First-principles data

crystal; space group; system; method; median optical transition energy [eV]
monoclinic TaBiBa2O6; -; under uniaxial strain of +1.5% in the [001] direction, other dimensions fixed; TASK; 8.105
LuInGe2O7; C2/m; same cell size and shape as InScGe2O7; hybrid DFT (HSE06); 11.81
Ca5B3O9F; Cm; -; MS1; 11.14
MgBa2SeO6; Fm-3m; -; DFT (r2SCAN); 10.01